Computed values

strontium zinc nitride Sr₂ZnN₂ (I4/mmm), Zn-site vacancy; r2SCAN with HSE06 band edges; unpaired electron number in the q = +3 state: 1; unpaired electron number in the q = +2 state: 2; unpaired electron number in the q = +1 state: 1; unpaired electron number in the q = -2 state: 0.00
MgO (magnesium oxide), vacancy-mediated Ti diffusion on the Mg sublattice, q=0; r2SCAN; migration barrier for 3D diffusion: 3.11 eV; energy of the highest saddle point for an impurity jump: 3.11 eV
InTaO₄ (indium tantalate) (Pnc2), (010) face, top layer O, then O, from the bulk band edges; r2SCAN; E_vac − E_CBM: 5.1 eV
CuS₂ (copper disulfide) (Pnnm), (100) face, top layer S, then Cu; r2SCAN; azimuthally averaged tensile surface stress: 1.2 N/m
barium scandium oxide Ba₄Sc₃O₁₀ (I4/mmm); r2SCAN; calculated E_gap: 0.0 eV
barium manganese tungsten oxide Ba₃Mn₂WO₉ (P3̄m1); r2SCAN; formation energy: -2.7 eV atom⁻¹
palladium germanide Pd₅Ge (C2/m), (001) face, top layer 2 Pd, then Pd; r2SCAN; E_vac − EF: 4.5 eV
silver indium gallium selenide Ag₂InGaSe₄ (I4̄), N on the Se site; r2SCAN+rVV10 with HSE06 band edges; E(0/-1) - E_VBM: 0.36 eV; E_CBM - E(0/-1): 0.83 eV
La₃ONS₂ (C2/m), Mg on the La site, 4i site at (0.2, 0, 0.67); HSE06; E(0/-1) - E_VBM: 0.78 eV; E_CBM - E(0/-1): 2.15 eV
SrSbAsO₆(101̄0) surface (P312), top layer 2 O, then As, from the bulk band edges; r2SCAN; IP: 8.9 eV
GaPSeS3 (P1), Se on Ga's site, in the growth that favours it most; r2SCAN with HSE06 band edges; defect formation enthalpy with the Fermi energy at midgap: 1.73 eV
HfZrO₄ (HZO) (Pc), complex of Ta on the Hf site and Sr on the Hf site, modeled as an ordered alloy; HSE06 (remark: some electrons of Sr_Hf–Ta_Hf(-5) may be the host's own; Sr_Hf–Ta_Hf(-5) may not be converged; some electrons of Ta_Hf(-3) may be the host's own); complex binding energy for Sr_Hf (q = -2) + Ta_Hf (q = -3) → (Sr_Hf-Ta_Hf) (q = -5) (> 0 is attractive): -0.62 eV